Computed values

crystal, space group, system, functional, "N adsorption energy from a machine-learned potential (geometry optimized with that potential, not DFT) [eV]"
CuNi4Y, "P-6m2, no. 187", (10-10) surface plane, "learned potential, on a structure that it relaxed and DFT didn't", -1.12
NiCoSc, "Imma, no. 74", (103) surface plane, "learned potential, on a structure that it relaxed and DFT didn't", -1.85